[MACE-MPA-0 (machine-learned potential)] MgZrCo₄ in F4̄3m: lowest Γ-point phonon frequency excluding acoustic modes (imaginary reported as negative) = 117.1 cm⁻¹
[HLE17] PbGe₄SeTe₄ in I4/mmm: theoretical VBM–CBM gap = 0.82 eV